Task: estimate the DD-r²SCAN result for a defect pair of C substituting for Al and Mg substituting for Al in sapphire (Al$_2$O$_3$) (in its lowest form at each charge) (remark: the supercell may bias an open shell's anisotropy; not checked against measurements).
Answer: change in formation energy per unit tensile biaxial strain in the (001) plane for charge state -1 with the Fermi level at the valence band maximum -43 meV/%, strain derivative of the defect formation energy for uniaxial stress along [100] (tensile strain positive), charge state -1, E$_F$ at the VBM, minimum over defect orientations -25 meV/% and maximum strain derivative of the defect formation energy over orientations, uniaxial tension along [100], charge state -1, Fermi level at the VBM 2 meV/%

Task: estimate the HSEsol result for a defect pair of F substituting for O and Y substituting for Zr in monoclinic ZrO$_2$ (in its lowest form at each charge) (remark: the supercell may bias an open shell's anisotropy; unreliable, as a carrier is only weakly bound; not checked against measurements).
Answer: change in formation energy per unit tensile biaxial strain in the (001) plane for charge state -1 with the Fermi level at the valence band maximum -137 meV/% and strain coefficient of the formation energy for uniaxial stress along [100], tension positive, charge state q = -1, E$_F$ = VBM -105 meV/%

Task: estimate the DD-r²SCAN result for a defect pair of C substituting for O and S substituting for O in monoclinic HfO$_2$ [P2$_1$/c, no. 14] (in its lowest form at each charge) (remark: the supercell may bias an open shell's anisotropy; not checked against measurements).
Answer: change in formation energy per unit tensile biaxial strain in the (001) plane for charge state +1 with the Fermi level at the valence band maximum -252 meV/% and strain coefficient of the formation energy for uniaxial stress along [100], tension positive, charge state q = +1, E$_F$ = VBM -38 meV/%

Q: What does DD-r²SCAN give for a defect pair of Ga substituting for Si and Mg substituting for Si in α-quartz SiO$_2$ [P3$_2$21, no. 154] (in its lowest form at each charge) (remark: the supercell may bias an open shell's anisotropy; not checked against measurements)?
A: The dE_f/dε for biaxial strain in the (001) plane, tension positive, q = 0 is -53 meV/%, the rate of change of the formation energy with uniaxial-stress tensile strain along [100], q = 0, lowest value over orientations is -45 meV/% and the strain sensitivity of the defect formation energy under [100] uniaxial tensile stress, signed maximum over orientations (q = 0) is 8 meV/%.